rVV10 predicts that PtTeCl2 (space group P21/m) has an electron effective mass of 0.43 m0.

PBEsol+D3(BJ) gives InSbO3 (space group Pna21) (remark: doubtful) an electron effective mass of 0.95 m0.